Simulation summary

crystal  space group  system  functional  remark  result
monoclinic ZrO2  P21/c  Nb on Zr's site next to Sr on Zr's site, charge -2, spin 1/2, about C1 symmetry, nucleus: Zr with 7 O at 2.06 to 2.27 Å, 3.41 Å from the atom with the most spin  r2SCAN on HSE06 geometries  not checked against measurements  ⁹¹Zr nuclear quadrupole coupling constant (NQCC) -23.0 MHz
HfZrO4  Pc  C on O's site next to Mg on Hf's site, polar orthorhombic phase, Hf and Zr in alternate (001) planes, charge -1, spin 1/2, on the O site with 2 Hf and 1 Zr at a mean 2.11 Å, about C1 symmetry, nucleus: Zr with 7 O at 2.02 to 2.28 Å and 1 C at 2.54 Å, 2.54 Å from the atom with the most spin  DD-PBE0 on HSE06 geometries  -  ⁹¹Zr nuclear quadrupole coupling constant (NQCC) 22.9 MHz; Voronoi atomic spin population ρ 0.020 electrons